Within DFT (r2SCAN), the (100) Ga₂GeO₅ surface (space group P1̄, triclinic) is found to have a surface formation energy of 0.9 J/m².
Within DFT (r2SCAN), the (130) NaTa₃O₈ surface (space group Ibam, orthorhombic) is found to have a surface formation energy of 1.2 J/m².
the (401̄) Ge₂AsS₂ surface (space group C2/m, monoclinic) was studied in r2SCAN+D4 (remark: perhaps lowered by a distortion), where its surface formation energy equals 0.2 J/m².
the (110) Os₂NbGa surface (space group Fm3̄m, cubic) was studied in DFT (r2SCAN), where its surface formation energy equals 2.6 J/m².
the (310) Pd₅S₂ surface (space group C2/c, monoclinic) was studied in DFT (r2SCAN) (remark: perhaps lowered by a distortion), where its surface formation energy equals 0.7 J/m².
the (010) NiP surface (space group Pbca, orthorhombic) (NSP calculation) was studied in DFT (r2SCAN), where its surface formation energy equals 0.9 J/m².
the (100) Sr₂Sc₂O₅ surface (space group Pbam, orthorhombic) was studied in DFT (r2SCAN), where its surface formation energy equals 1.1 J/m².
Within DFT (r2SCAN), the (11̄0) Nb₄₈GaSi₁₅ surface (space group P1, triclinic) is found to have a surface formation energy of 2.2 J/m².
the (001) LaAsO₃ surface (space group P2₁/m, monoclinic) was studied in DFT (r2SCAN), where its surface formation energy equals 0.6 J/m².
Within DFT (r2SCAN), the (112) Sr₂Rh₂Zn surface (space group Immm, orthorhombic) is found to have a surface formation energy of 0.9 J/m².
Within DFT (r2SCAN), the (011̄) Ti₂Ta₄Nb₅ surface (space group P1̄, triclinic) is found to have a surface formation energy of 2.5 J/m².
Within DFT (PBEsol), the (12-31) surface of Ta3AsTe3 (space group P63/m) is found to have a surface formation energy of 0.9 J/m².
The (213) surface of Ag2BeSnS4 (space group I-4) was studied in r2SCAN+rVV10 (remark: may be polar), where its surface formation energy equals 0.7 J/m².
Within DFT (r2SCAN), the (111) Sc₃MgC surface (space group Pm3̄m, cubic) is found to have a surface formation energy of 1.6 J/m².
Within DFT (r2SCAN), the (111) L21 Rh₂MnGe surface is found to have a surface formation energy of 1.9 J/m².
Within r2SCAN+rVV10, the (110) HgIBr surface (space group Cmc2₁, orthorhombic) is found to have a surface formation energy of 0.1 J/m².